Simulation summary

crystal  symmetry  case  functional  result
VRhSb  F-43m  at p = 5 GPa  PBEsol+DMFT  largest screened d-shell local moment in the paramagnetic phase 1.153 Bohr magnetons; maximum instantaneous local moment of a d shell 2.195 Bohr magnetons; quasiparticle mass renormalisation 2.053
ZrCoZnIn  F-43m  -  PBEsol+DMFT  largest screened d-shell local moment in the paramagnetic phase 0.286 Bohr magnetons; maximum instantaneous local moment of a d shell 1.448 Bohr magnetons
WNi3  Pm-3n  -  PBEsol+DMFT  largest screened d-shell local moment in the paramagnetic phase 0.009 Bohr magnetons; maximum instantaneous local moment of a d shell 1.041 Bohr magnetons; quasiparticle mass renormalisation 1.142
Co5Pt  Cmmm  -  PBEsol+DMFT  largest screened d-shell local moment in the paramagnetic phase 0.853 Bohr magnetons; maximum instantaneous local moment of a d shell 1.650 Bohr magnetons; quasiparticle mass renormalisation 2.267
Sr2MnO2Cl2  I4/mmm  -1.6% uniaxial strain along [001]  PBEsol+DMFT  largest screened d-shell local moment in the paramagnetic phase 4.791 Bohr magnetons; maximum instantaneous local moment of a d shell 4.812 Bohr magnetons
L10 PtPd  -  -  PBEsol+DMFT  largest screened d-shell local moment in the paramagnetic phase 0.088 Bohr magnetons; maximum instantaneous local moment of a d shell 0.766 Bohr magnetons; quasiparticle mass renormalisation 1.069
MoZnAl2  I-4m2  -  PBEsol+DMFT  largest screened d-shell local moment in the paramagnetic phase 0.047 Bohr magnetons; maximum instantaneous local moment of a d shell 1.657 Bohr magnetons; quasiparticle mass renormalisation 1.093
CaRuN  P42/mmc  -  PBEsol+DMFT  largest screened d-shell local moment in the paramagnetic phase 0.206 Bohr magnetons; maximum instantaneous local moment of a d shell 1.534 Bohr magnetons; quasiparticle mass renormalisation 1.255
TiAg3  I4/mmm  -  PBEsol+DMFT  largest screened d-shell local moment in the paramagnetic phase 0.800 Bohr magnetons; maximum instantaneous local moment of a d shell 1.852 Bohr magnetons; quasiparticle mass renormalisation 1.671
Fe5NiGa2  I4/mmm  biaxial ε_∥ = -3%, (100) plane  PBEsol+DMFT  largest screened d-shell local moment in the paramagnetic phase 1.743 Bohr magnetons; maximum instantaneous local moment of a d shell 2.298 Bohr magnetons
CoCu2  P-62m  on the lattice of CoAl2  PBEsol+DMFT  largest screened d-shell local moment in the paramagnetic phase 1.489 Bohr magnetons; maximum instantaneous local moment of a d shell 1.781 Bohr magnetons; quasiparticle mass renormalisation 5.709
Ba2ZrTiN4  P4mm  biaxial ε_∥ = +1.2%, (001) plane  PBEsol+DMFT  largest screened d-shell local moment in the paramagnetic phase 0.042 Bohr magnetons; maximum instantaneous local moment of a d shell 1.377 Bohr magnetons
MoTeS4  P2/m  biaxial ε_∥ = +1%, (100) plane  PBEsol+DMFT  largest screened d-shell local moment in the paramagnetic phase 1.742 Bohr magnetons; maximum instantaneous local moment of a d shell 2.350 Bohr magnetons
Rh10ZnCd  I4/mmm  -  PBEsol+DMFT  largest screened d-shell local moment in the paramagnetic phase 0.156 Bohr magnetons; maximum instantaneous local moment of a d shell 1.330 Bohr magnetons; quasiparticle mass renormalisation 1.243
TiSSe  P21/m  -  PBEsol+DMFT  largest screened d-shell local moment in the paramagnetic phase 0.035 Bohr magnetons; maximum instantaneous local moment of a d shell 1.456 Bohr magnetons; quasiparticle mass renormalisation 1.084
RhIn2  Fm-3m  -  PBEsol+DMFT  largest screened d-shell local moment in the paramagnetic phase 0.035 Bohr magnetons; maximum instantaneous local moment of a d shell 1.109 Bohr magnetons; quasiparticle mass renormalisation 1.056
MnIr5  Cmmm  -  PBEsol+DMFT  largest screened d-shell local moment in the paramagnetic phase 2.189 Bohr magnetons; maximum instantaneous local moment of a d shell 2.865 Bohr magnetons
Ti3S5Se  Cm  cell parameters taken from Hf3S5Se  PBEsol+DMFT  largest screened d-shell local moment in the paramagnetic phase 0.026 Bohr magnetons; maximum instantaneous local moment of a d shell 1.419 Bohr magnetons
CrSnO2  P63/mmc  -  PBEsol+DMFT  largest screened d-shell local moment in the paramagnetic phase 2.940 Bohr magnetons; maximum instantaneous local moment of a d shell 3.076 Bohr magnetons
Na2TiTeO6  R3  -  PBEsol+DMFT  largest screened d-shell local moment in the paramagnetic phase 0.000 Bohr magnetons; maximum instantaneous local moment of a d shell 1.150 Bohr magnetons
2H-VSe2  P63/mmc  -  PBEsol+DMFT  largest screened d-shell local moment in the paramagnetic phase 0.605 Bohr magnetons; maximum instantaneous local moment of a d shell 1.874 Bohr magnetons; quasiparticle mass renormalisation 1.642
Ti4C  Pm-3m  -  PBEsol+DMFT  largest screened d-shell local moment in the paramagnetic phase 0.660 Bohr magnetons; maximum instantaneous local moment of a d shell 1.770 Bohr magnetons; quasiparticle mass renormalisation 1.420
ZrNbZn6  P4/mmm  -  PBEsol+DMFT  largest screened d-shell local moment in the paramagnetic phase 0.212 Bohr magnetons; maximum instantaneous local moment of a d shell 1.786 Bohr magnetons; quasiparticle mass renormalisation 1.070
V3CN2  Amm2  cell parameters taken from Ta3CN2  PBEsol+DMFT  largest screened d-shell local moment in the paramagnetic phase 0.132 Bohr magnetons; maximum instantaneous local moment of a d shell 1.770 Bohr magnetons; quasiparticle mass renormalisation 1.317